Calculated properties

Within DFT-LDA, a sheet of TiSe2 (P6_3/mmc) (2-layer slab) (remark: doubtful) is found to have a vacuum work function of 5.91 eV.
The Sn_As defect (site 1 of 3) in Al6PAs5 (C222) (1 in every 10 substituted) was studied in LMBJ (remark: doubtful), where its calculated widest band gap in the vicinity of the Fermi level equals 1.141 eV.
Within HSE06 hybrid DFT, the (100) surface of Mg2AgAlS4 (I-42m) (8.5 Å film) is found to have a calculated minimum direct band gap of 2.618 eV.
Within r2SCAN meta-GGA, CsKPb2Br6 (Amm2) is found to have a transverse acoustic velocity vT in polycrystalline form of 1.255 km/s and a Debye temperature from elastic constants of 125.7 K.
The Co_Pt defect in PtFr2H2 (I4/mmm) (1 in every 5 substituted) was studied in r²SCAN+rVV10, where its substitutional energy equals 2.65 eV.
Within r²SCAN+D3(BJ)-ATM, the (100) facet of Cs2Sb (Pnma) (film 16.0 angstroms in thickness) is found to have a surface energy σ of 0.25 J m⁻².
Within r²SCAN+SOC, the (11-20) facet of Al2AgAu2Ca (P-3m1) (film 8.9 angstroms in thickness) (remark: doubtful: it includes the strain energy of another functional's geometry) is found to have a surface energy σ of 1.08 J m⁻².
The (11-20) facet of Cd2Th (P6/mmm) (film 7.5 angstroms in thickness) was studied in HSE06 hybrid DFT (remark: doubtful), where its electronic DOS in a window of about ±0.2 eV centered on the Fermi energy equals 0.894 states/eV per atom.